Simulation summary

Al₃LuO₆ (R3, no. 146) / MACE-MPA-0 (machine-learned potential) (remark: without LO-TO splitting) / top optical phonon 713 cm-1